Calculated properties

LAK + Boltzmann transport with a constant mean free path run on 1T'-TaTe2 (space group C2/m), r2SCAN structure, axes b < c < a (remark: not checked against measurements; without dispersion, so weakly bound layers or chains may lie too far apart) finished: transverse orbital magnetoresistance Δρ/ρ (averaged over three axes, with field times mean free path at 100 T nm) = 3.3 %, transverse orbital magnetoresistance Δρ/ρ (averaged over three axes, with field times mean free path at 1000 T nm) = 70 %, longitudinal orbital magnetoresistance Δρ/ρ (averaged over three axes, with field times mean free path at 100 T nm) = 2.2 %, longitudinal orbital magnetoresistance Δρ/ρ (averaged over three axes, with field times mean free path at 1000 T nm) = 35 %